At the r2SCAN with spin–orbit coupling level, PdNa2Cl6 (P21/c) shows a spin-orbit-induced spin splitting in the valence band of 0.00 meV, a valence-band linear Rashba/Dresselhaus spin-splitting coefficient of 0.00 eV Å, a conduction-band spin splitting of 0.00 meV and a spin-splitting coefficient α for conduction electrons of 0.00 eV Å.
At the r2SCAN with spin–orbit coupling level, PbAsO2Cl (P212121) shows a spin-orbit-induced spin splitting in the valence band of 0.00 meV, a conduction-band spin splitting of 140 meV and a spin-splitting coefficient α for conduction electrons of 0.72 eV Å.
According to r2SCAN with spin–orbit coupling, Ge3(PO4)F3 (P1) has a spin-orbit-induced spin splitting in the valence band of 0.00 meV, a conduction-band spin splitting of 3 meV and a spin-splitting coefficient α for conduction electrons of 0.06 eV Å.
According to r2SCAN with spin–orbit coupling, rhombohedral acetamide (C2H5NO) has a spin-orbit-induced spin splitting in the valence band of 0.00 meV and a conduction-band spin splitting of 0.00 meV.
At the r2SCAN with spin–orbit coupling level, In2Sr2O5 (C2/m) shows a spin-orbit-induced spin splitting in the valence band of 0.00 meV, a valence-band linear Rashba/Dresselhaus spin-splitting coefficient of 0.00 eV Å, a conduction-band spin splitting of 0.00 meV and a spin-splitting coefficient α for conduction electrons of 0.00 eV Å.
According to r2SCAN with spin–orbit coupling, KBiW2O8 (C2/c) has a spin-orbit-induced spin splitting in the valence band of 0.00 meV, a valence-band linear Rashba/Dresselhaus spin-splitting coefficient of 0.00 eV Å, a conduction-band spin splitting of 0.00 meV and a spin-splitting coefficient α for conduction electrons of 0.00 eV Å.
According to r2SCAN with spin–orbit coupling, Sr(OH)I (Pnma) has a spin-orbit-induced spin splitting in the valence band of 0.00 meV, a valence-band linear Rashba/Dresselhaus spin-splitting coefficient of 0.00 eV Å, a conduction-band spin splitting of 0.00 meV and a spin-splitting coefficient α for conduction electrons of 0.00 eV Å.
According to r2SCAN with spin–orbit coupling, CsCu2Cl3 (Cmcm) has a spin-orbit-induced spin splitting in the valence band of 0.00 meV, a valence-band linear Rashba/Dresselhaus spin-splitting coefficient of 0.00 eV Å, a conduction-band spin splitting of 0.00 meV and a spin-splitting coefficient α for conduction electrons of 0.00 eV Å.
According to r2SCAN with spin–orbit coupling, ordered Mg0.75Cd0.25Te (P-4m2) has a spin-orbit-induced spin splitting in the valence band of 0.00 meV, a conduction-band spin splitting of 1 meV and a spin-splitting coefficient α for conduction electrons of 0.08 eV Å.
At the r2SCAN with spin–orbit coupling level, C8H6AgF6N4P (Fdd2) shows a spin-orbit-induced spin splitting in the valence band of 22 meV and a conduction-band spin splitting of 0.00 meV.
According to r2SCAN with spin–orbit coupling, InBaF5 (P21/c) has a spin-orbit-induced spin splitting in the valence band of 0.00 meV, a valence-band linear Rashba/Dresselhaus spin-splitting coefficient of 0.00 eV Å, a conduction-band spin splitting of 0.00 meV and a spin-splitting coefficient α for conduction electrons of 0.00 eV Å.
At the r2SCAN with spin–orbit coupling level, YSc2N3 (Immm) shows a spin-orbit-induced spin splitting in the valence band of 0.00 meV, a valence-band linear Rashba/Dresselhaus spin-splitting coefficient of 0.00 eV Å, a conduction-band spin splitting of 0.00 meV and a spin-splitting coefficient α for conduction electrons of 0.00 eV Å.
According to r2SCAN with spin–orbit coupling, ordered CsMg0.5Zn0.5As (Ibam) has a spin-orbit-induced spin splitting in the valence band of 0.00 meV, a valence-band linear Rashba/Dresselhaus spin-splitting coefficient of 0.00 eV Å, a conduction-band spin splitting of 0.00 meV and a spin-splitting coefficient α for conduction electrons of 0.00 eV Å.
At the r2SCAN with spin–orbit coupling level, GeAs4Se8 (F-43m) shows a spin-orbit-induced spin splitting in the valence band of 2 meV, a valence-band linear Rashba/Dresselhaus spin-splitting coefficient of 0.07 eV Å and a conduction-band spin splitting of 0.00 meV.
According to r2SCAN with spin–orbit coupling, C4H6O2N2 (P21/c) has a spin-orbit-induced spin splitting in the valence band of 0.00 meV, a valence-band linear Rashba/Dresselhaus spin-splitting coefficient of 0.00 eV Å, a conduction-band spin splitting of 0.00 meV and a spin-splitting coefficient α for conduction electrons of 0.00 eV Å.
At the r2SCAN with spin–orbit coupling level, C2H4LiO5P (P21/c) shows a spin-orbit-induced spin splitting in the valence band of 0.00 meV, a valence-band linear Rashba/Dresselhaus spin-splitting coefficient of 0.00 eV Å, a conduction-band spin splitting of 0.00 meV and a spin-splitting coefficient α for conduction electrons of 0.00 eV Å.
At the r2SCAN with spin–orbit coupling level, ordered Ba0.5Sr0.5CuSeF (P4mm) shows a spin-orbit-induced spin splitting in the valence band of 0.00 meV, a conduction-band spin splitting of 0.00 meV and a spin-splitting coefficient α for conduction electrons of 0.07 eV Å.
At the r2SCAN with spin–orbit coupling level, LaNa3S3 (R-3) shows a spin-orbit-induced spin splitting in the valence band of 0.00 meV, a valence-band linear Rashba/Dresselhaus spin-splitting coefficient of 0.00 eV Å, a conduction-band spin splitting of 0.00 meV and a spin-splitting coefficient α for conduction electrons of 0.00 eV Å.
According to r2SCAN with spin–orbit coupling, Sr6CdHfB6O18 (R-3) has a spin-orbit-induced spin splitting in the valence band of 0.00 meV, a valence-band linear Rashba/Dresselhaus spin-splitting coefficient of 0.00 eV Å, a conduction-band spin splitting of 0.00 meV and a spin-splitting coefficient α for conduction electrons of 0.00 eV Å.
At the r2SCAN with spin–orbit coupling level, Ni2BaS4 (P21/m) shows a spin-orbit-induced spin splitting in the valence band of 0.00 meV, a valence-band linear Rashba/Dresselhaus spin-splitting coefficient of 0.00 eV Å, a conduction-band spin splitting of 0.00 meV and a spin-splitting coefficient α for conduction electrons of 0.00 eV Å.
At the r2SCAN with spin–orbit coupling level, C8H7NS (P21) shows a spin-orbit-induced spin splitting in the valence band of 0.00 meV and a conduction-band spin splitting of 0.00 meV.
At the r2SCAN with spin–orbit coupling level, Ba2ScAlO5 (Cm) shows a spin-orbit-induced spin splitting in the valence band of 0.00 meV and a conduction-band spin splitting of 0.00 meV.
At the r2SCAN with spin–orbit coupling level, SnCs6Cl8 (R-3) shows a spin-orbit-induced spin splitting in the valence band of 0.00 meV, a valence-band linear Rashba/Dresselhaus spin-splitting coefficient of 0.00 eV Å, a conduction-band spin splitting of 0.00 meV and a spin-splitting coefficient α for conduction electrons of 0.00 eV Å.
According to r2SCAN with spin–orbit coupling, Ru2OBr8 (C2/m) has a spin-orbit-induced spin splitting in the valence band of 0.00 meV, a valence-band linear Rashba/Dresselhaus spin-splitting coefficient of 0.00 eV Å, a conduction-band spin splitting of 0.00 meV and a spin-splitting coefficient α for conduction electrons of 0.00 eV Å.